r²SCAN+rVV10 predicts that LuPo (lutetium polonide) [Fm-3m] (remark: elastically unstable) has an elastic tensor component C11 of 159 GPa, an elastic tensor component C12 of 14.9 GPa and an elastic tensor component C44 of -5.7 GPa.
HSE06 gives SrCdBiI [R-3m] a theoretical E_gap of 0.40 eV.
r²SCAN+rVV10 predicts that Rb2MgTe2 [Ibam] has a hole effective mass along c of 1.0 m₀, a mh* along b of 1.9 m₀ and a hole effective mass along [100] of 9.7 m₀.
r2SCAN gives La2Ag3 [I4/mmm] an unscreened free-carrier plasma energy ħω_p of 3.77 eV, a minimum unscreened plasma energy over polarizations of 3.27 eV, a lowest plasmon frequency of 10.36 eV, a localized surface plasmon resonance quality factor −ε1/ε2 at 633 nm of 0.29, an opaque-surface solar absorptance α_sol of 43 % and a visible transmittance T_vis at a film thickness of 10 nm of 32 %.